1. Mg3(BO3)(OH)2F (P21/m): r2SCAN+rVV10 formation enthalpy -2.63 eV per atom
2. Ga2GeSe (I-42d): DFT-r2SCAN formation enthalpy -0.35 eV per atom
3. alpha-alane (AlH3): DFT-r2SCAN formation enthalpy -0.07 eV per atom; vs expt.: formation enthalpy -11 kJ/mol (298 K, polymeric solid)
4. Ti3Sn7O20 (Cmmm): DFT-HSE06 formation enthalpy -2.11 eV per atom